a-SiO2 surface at a coverage of 4.1 OH/nm², band of the bend of OH bonded to Si (mixed with the twist of CH2 bonded to C and N; the highest in wavenumber of 3 such; one mode per cell) at the reacting site after the step O-H* + SiMe3(NC4H8) → O-SiMe2(NC4H8)* + CH4, slab model with a cell area of 1.5 nm²; r²SCAN+rVV10 (remark: such values missed their lab check in r2SCAN+rVV10; one small patch, and a learned potential made the glass; the product may have lower forms); harmonic vibrational wavenumber ν̃: 1258 1/cm